DD-PBE0 on HSE06 geometries predicts that the complex formed by Hf-site Si and O-site N in monoclinic hafnia (No. 14) (charge +2, spin 1/2, on the O site with 3 Hf at a mean 2.08 Å, about C1 symmetry) has a combined contribution of all hafnium atoms to the net spin magnetisation of 0.00 electrons, a combined contribution of all nitrogen atoms to the net spin magnetisation of 0.73 electrons, a combined contribution of all oxygen atoms to the net spin magnetisation of 0.27 electrons and a combined contribution of all silicon atoms to the net spin magnetisation of 0.00 electrons. r2SCAN on HSE06 geometries gives Zr-site La in HZO (No. 7) (polar orthorhombic phase, Hf and Zr in alternate (001) planes, charge +2, spin 3/2, about C1 symmetry) (remark: a lower, rearranged state exists; the ground state is unsure; the defect's images may have set the spin's place) a combined contribution of all hafnium atoms to the net spin magnetisation of -0.04 electrons, a combined contribution of all lanthanum atoms to the net spin magnetisation of 0.04 electrons, a combined contribution of all oxygen atoms to the net spin magnetisation of 3.06 electrons and a combined contribution of all zirconium atoms to the net spin magnetisation of -0.06 electrons.